DFT results

Formula & Space group & Theory & Result \\
\hline
Zn2VWO6 & P21/c & r2SCAN+U & electron density of states mass 2.2 m_e; effective density of conduction states at 300 K 8.3e+19 per cm³; distance to the next conduction band of its spin 0.66 eV; hole mass 2.1 m_e; hole density of states mass 4.1 m_e; effective density of valence states at 300 K 2.1e+20 per cm³ \\
AsF3 & Pna21 & r2SCAN+rVV10 & electron density of states mass 3.2 m_e; effective density of conduction states at 300 K 1.4e+20 per cm³; distance to the next conduction band 0.00 eV; hole mass 2.0 m_e; hole density of states mass 2.0 m_e; effective density of valence states at 300 K 7.3e+19 per cm³ \\